DFT results

Calculations on the reaction Ru(dmpd)2* + H* → Ru(dmpd)* + Hdmpd* on Ru(0001) precovered with 5.0 H per nm² (1.59 nm² cell, Hdmpd: 2,4-dimethyl-1,3-pentadiene, dmpd: 2,4-dimethylpentadienyl) with optB88-vdW//rev-vdW-DF2 (remark: the same calculation in rev-vdW-DF2 missed its lab check on clean surfaces' barriers; the search may have missed a lower arrangement of the layer; the clean surface's value is doubtful; the clean surface was searched harder than the layer; only an estimate, as no saddle converged; the clean surface's cell may differ in width) yield a transition-state energy relative to that on the clean surface, both referenced to the gas phase of 0.23 eV. Calculations on the reaction Rh(acac)(cod)* → Rh(cod)* + acac* on Rh(211) precovered with 7.9 NH per nm² (1.78 nm² cell, acac: acetylacetonate, cod: 1,5-cyclooctadiene) with RPBE//rev-vdW-DF2 (remark: the clean surface was searched harder than the layer; it binds differently on the clean surface) yield a transition-state energy relative to that on the clean surface, both referenced to the gas phase of 1.72 eV.